DFT results

HISS run on F-doped amorphous In-Ga-O (one F_O, In:Ga = 1:5), O site, d(Ga–O) = 1.84, 1.90, 1.98 Å in the defect-free cell (remark: a learned potential made the glass; not checked against measurements; one site in one model) finished: energy of the oxygen vacancy filling reaction with half a molecule of F2 (defect charge +2 unfilled and +1 filled, Fermi level at the conduction band minimum, negative if favoured) = -4.32 eV
HSE06 (relaxed in HSE06) run on F-doped amorphous Ga-Zn-O (one F_O, Ga:Zn = 5:1), O site originally coordinated by two Ga at 1.81 and 1.92 Å and one Zn at 2.02 Å (remark: a learned potential made the glass; not checked against measurements; one site in one model) finished: energy of the oxygen vacancy filling reaction with half a molecule of F2 (defect charge 0 unfilled and +1 filled, Fermi level at the conduction band minimum, negative if favoured) = -3.68 eV, energy of the oxygen vacancy filling reaction with half a molecule of F2 (defect charge +2 unfilled and +1 filled, Fermi level at the conduction band minimum, negative if favoured) = -5.12 eV
HISS run on N on O's site in amorphous Ga-Zn oxide (Ga:Zn = 1:1), at an O site originally bonded to Ga at 1.85 Å, Ga at 1.86 Å, Ga at 1.87 Å (remark: a learned potential made the glass; not checked against measurements, and a related check on crystals missed; one site in one model) finished: energy of the oxygen vacancy filling reaction with half a molecule of N2 (defect charge 0 unfilled and -1 filled, Fermi level at the conduction band minimum, negative if favoured) = -0.74 eV, energy of the oxygen vacancy filling reaction with half a molecule of N2 (defect charge +2 unfilled and -1 filled, Fermi level at the conduction band minimum, negative if favoured) = -3.44 eV
HISS run on N occupying the oxygen site in amorphous 3:1:1 In-Ga-Zn oxide, avg. over sites (remark: a learned potential made the glass; not checked against measurements, and a related check on crystals missed; the sites that gave a value needn't be typical) finished: energy of the oxygen vacancy filling reaction with half a molecule of N2 (defect charge 0 unfilled and -1 filled, Fermi level at the conduction band minimum, negative if favoured) = 0.18 eV
HSE06 (relaxed in HSE06) run on N occupying the oxygen site in amorphous 1:1:2 In-Ga-Zn oxide, avg. over sites (remark: a learned potential made the glass; not checked against measurements, and a related check on crystals missed) finished: energy of the oxygen vacancy filling reaction with half a molecule of N2 (defect charge +2 unfilled and -1 filled, Fermi level at the conduction band minimum, negative if favoured) = -0.26 eV